Mn6BGe2 (space group P-62m), neutral Mn vacancy (13-fold site), 27-atom cell by PBEsol+DMFT => largest lasting magnetic moment of any d shell in the paramagnetic regime 2.967 Bohr magnetons, maximum short-time (τ = 0) d-shell moment 3.267 Bohr magnetons
NiVO4 (space group C2/m), (001) surface, d_slab = 12.0 Å by PBEsol+DMFT => largest lasting magnetic moment of any d shell in the paramagnetic regime 1.067 Bohr magnetons, maximum short-time (τ = 0) d-shell moment 1.459 Bohr magnetons, quasiparticle mass enhancement 2.137
Ti10Si7 (space group P-31m), Al_{Si} (12-fold site), 1/14 substitution by PBEsol+DMFT => largest lasting magnetic moment of any d shell in the paramagnetic regime 0.206 Bohr magnetons, maximum short-time (τ = 0) d-shell moment 1.652 Bohr magnetons
Zr3Fe2Rh (space group P4/mmm) by PBEsol+DMFT => largest lasting magnetic moment of any d shell in the paramagnetic regime 0.587 Bohr magnetons, maximum short-time (τ = 0) d-shell moment 1.793 Bohr magnetons, quasiparticle mass enhancement 1.695
FeCo2Pt3Ni2 (space group P4mm), Au_{Co} (next to 4 Co and 8 Pt), 25% Au substitution by PBEsol+DMFT => largest lasting magnetic moment of any d shell in the paramagnetic regime 2.524 Bohr magnetons, maximum short-time (τ = 0) d-shell moment 2.756 Bohr magnetons
BaCo2Si2, thin (101)-oriented layer, thickness t ≈ 11 Å (ordered-cell indices) by PBEsol+DMFT => largest lasting magnetic moment of any d shell in the paramagnetic regime 0.177 Bohr magnetons, maximum short-time (τ = 0) d-shell moment 1.362 Bohr magnetons, quasiparticle mass enhancement 1.265
TaMn2Ga (space group Fm-3m) by PBEsol+DMFT => largest lasting magnetic moment of any d shell in the paramagnetic regime 0.951 Bohr magnetons, maximum short-time (τ = 0) d-shell moment 2.114 Bohr magnetons
Mg2Cr2O7 (space group C2/m), (110) surface, d_slab = 4.9 Å by PBEsol+DMFT => largest lasting magnetic moment of any d shell in the paramagnetic regime 0.731 Bohr magnetons, maximum short-time (τ = 0) d-shell moment 1.789 Bohr magnetons
CoNi2Al2 (space group R-3m), (0001) surface, d_slab = 9.7 Å by PBEsol+DMFT => largest lasting magnetic moment of any d shell in the paramagnetic regime 0.291 Bohr magnetons, maximum short-time (τ = 0) d-shell moment 1.397 Bohr magnetons, quasiparticle mass enhancement 1.585
ZrVO4 (space group C2/m) by PBEsol+DMFT => largest lasting magnetic moment of any d shell in the paramagnetic regime 1.002 Bohr magnetons, maximum short-time (τ = 0) d-shell moment 1.566 Bohr magnetons
Na2ScCrSe4 (space group P2/m) by PBEsol+DMFT => largest lasting magnetic moment of any d shell in the paramagnetic regime 3.264 Bohr magnetons, maximum short-time (τ = 0) d-shell moment 3.455 Bohr magnetons
Cu2FeGeSe4 (space group Fmm2), Ni_{Cu}, 1/8 substitution by PBEsol+DMFT => largest lasting magnetic moment of any d shell in the paramagnetic regime 2.978 Bohr magnetons, maximum short-time (τ = 0) d-shell moment 3.092 Bohr magnetons
Ni3Pt (space group P63/mmc) by PBEsol+DMFT => largest lasting magnetic moment of any d shell in the paramagnetic regime 0.360 Bohr magnetons, maximum short-time (τ = 0) d-shell moment 1.060 Bohr magnetons, quasiparticle mass enhancement 2.093
Ba3TaNbCrO9 (space group P3m1) by PBEsol+DMFT => largest lasting magnetic moment of any d shell in the paramagnetic regime 2.820 Bohr magnetons, maximum short-time (τ = 0) d-shell moment 2.973 Bohr magnetons
Sr2FeO3Br (space group P4/nmm) by PBEsol+DMFT => largest lasting magnetic moment of any d shell in the paramagnetic regime 4.655 Bohr magnetons, maximum short-time (τ = 0) d-shell moment 4.687 Bohr magnetons
WRuB4 (space group P-6m2) by PBEsol+DMFT => largest lasting magnetic moment of any d shell in the paramagnetic regime 0.074 Bohr magnetons, maximum short-time (τ = 0) d-shell moment 1.543 Bohr magnetons, quasiparticle mass enhancement 1.058
L12 CoPt3, Ti_{Co}, 1/8 substitution by PBEsol+DMFT => largest lasting magnetic moment of any d shell in the paramagnetic regime 1.696 Bohr magnetons, maximum short-time (τ = 0) d-shell moment 1.936 Bohr magnetons
Mn2Bi3, thin (0001)-oriented layer, thickness: approx. 9 Å by PBEsol+DMFT => largest lasting magnetic moment of any d shell in the paramagnetic regime 3.829 Bohr magnetons, maximum short-time (τ = 0) d-shell moment 3.902 Bohr magnetons
Ca2MnIr4P3 (space group P-4m2), Cu_{Ir} (site 2 of 3), 12.5% Cu substitution by PBEsol+DMFT (remark: not the ground state) => largest lasting magnetic moment of any d shell in the paramagnetic regime 3.188 Bohr magnetons, maximum short-time (τ = 0) d-shell moment 3.422 Bohr magnetons
VCoPt14 (space group P4/mmm), neutral v_{Pt} (site 2 of 5), 32 atoms per supercell by PBEsol+DMFT => largest lasting magnetic moment of any d shell in the paramagnetic regime 1.702 Bohr magnetons, maximum short-time (τ = 0) d-shell moment 1.959 Bohr magnetons
Sr2NbO4 (space group I4/mmm), (100) surface, d_slab = 6.0 Å by PBEsol+DMFT => largest lasting magnetic moment of any d shell in the paramagnetic regime 0.516 Bohr magnetons, maximum short-time (τ = 0) d-shell moment 1.516 Bohr magnetons, quasiparticle mass enhancement 1.459
rock-salt MgSe (space group Fm-3m), Cr_{Mg}, 1/16 substitution by PBEsol+DMFT => largest lasting magnetic moment of any d shell in the paramagnetic regime 3.965 Bohr magnetons, maximum short-time (τ = 0) d-shell moment 4.032 Bohr magnetons
SrFe2OS2 (space group Pmmn) by PBEsol+DMFT (remark: not the ground state) => largest lasting magnetic moment of any d shell in the paramagnetic regime 3.257 Bohr magnetons, maximum short-time (τ = 0) d-shell moment 3.357 Bohr magnetons
Fe8Al2Si (space group C2/m) by PBEsol+DMFT => largest lasting magnetic moment of any d shell in the paramagnetic regime 1.799 Bohr magnetons, maximum short-time (τ = 0) d-shell moment 2.304 Bohr magnetons